DFT results

Crystal	Space group	System	Theory	Result
Au4N3H3	C2, #5	in the Au4N3F3 lattice	r2SCAN	density of states within about 0.2 eV of the Fermi level 0.432 states/eV per atom
TiSiCSn	Pmm2, #25	-	rSCAN	density of states within about 0.2 eV of the Fermi level 0.418 states/eV per atom; mean Fermi velocity 3.777 10⁵ m/s; spin polarisation near the Fermi level -34.44 %; largest spin moment on one atom 1.052 μB
MnSeTe	P21/c, #14	ε_[001] = +2.4%, uniaxial	PBEsol	density of states within about 0.4 eV of the Fermi level 0.659 states/eV per atom; spin polarisation near the Fermi level 9.47 %; largest spin moment on one atom 3.283 μB; uniaxial stress, positive in tension 3.512 GPa
Ag2CuAl	I-4m2, #119	-	PET-MAD-S 1.6 (machine-learned potential)	bulk modulus 104 GPa